Computed values

Calculations on one nitrogen atom introduced into the amorphous Ta2N structure (averaged over structural models, ZPE neglected) with r2SCAN (remark: not checked against measurements; exchange with the host's own atoms wasn't searched, and may be easier; for H in metallic glasses such barriers are mostly above the measured ones; a learned potential made the glass) yield a per-atom permeation barrier relative to gaseous N2 of -0.29 eV and an Ea,diff of 2.16 eV. With RPBE on rescaled r2SCAN geometries, we obtain for one oxygen atom introduced into the amorphous TiN structure (in one cell, at the highest saddle of the easiest endless path, with nearby atoms Ti 1.90, Ti 1.95, Ti 1.97, Ti 2.13 Å away, without zero-point energy) (remark: not checked against measurements; for H in metallic glasses such barriers are mostly above the measured ones; a learned potential made the glass) an overall activation barrier per atom for permeation from triplet O2 in the gas phase of -0.96 eV.